When a Ga atom (bonded to 4 O; 3.86 Å from the defect) at interstitial H (charge +1; as a hydroxyl; nearest metals Zn at 2.3 Å, Zn at 2.4 Å, Ga at 2.5 Å, Ga at 2.8 Å and In at 3.2 Å) in amorphous InGaZnO4 (cooled at 270 K/ps) is calculated with r2SCAN (remark: not checked against measurements; a learned potential made the glass; without the cell's charged background, about 0.2 eV higher per unit of positive charge; with the core hole its sign may differ), the initial-state Ga 1s binding energy relative to the average for gallium in the defect-free film is 0.07 eV and the Ga 1s binding energy shift without final-state effects, relative to the same atom in the absence of the defect is -0.14 eV.